Simulation summary

compound; space group; method; bulk modulus [GPa]; experimental value
HfZrPt12Ag2; I4/mmm; PET-OMat-S (machine-learned potential); 204; -
Cu₄SnSiS₆; Cm; DFT (r2SCAN); 79; -
Al4Zr3O12; R-3; SevenNet-l3i5 (machine-learned potential); 206; -
Mg₂MnI₆; P3̄1m; r²SCAN+rVV10; 19; -
TiHf8; P6/mmm; PET-OMAD-S (machine-learned potential); 103; -
FeCoPt₅Ni₃; Cm; EAM (force field); 217; -
Ta₈NiPt₃; P422; PET-OMat-S (machine-learned potential); 224; -
FeCo2B; Pna21; PET-OMat-S (machine-learned potential); 214; -
CdZnHg₂STe₃; Amm2; DFT (PBEsol); 48; -
cubic titanium disulfide; Fd3̄m; SG4; 52; TiS2 (P-3m1): bulk modulus 45.9 GPa
Sr4Ag; Fmmm; DFT (r2SCAN); 17; -
ScGe₂ (scandium digermanide); P2₁/m; DFT (r2SCAN); 84; -
Sr₂CuO₂ClI; I4mm; SevenNet-l3i5 (machine-learned potential); 23; -
Ta₅Nb₂; I4/mmm; DFT (PBEsol); 201; -
Ti₂VSi₂Ge; Cmmm; DFT (PBEsol); 150; -
NiCu3Al6; P3m1; DFT (PBEsol); 122; -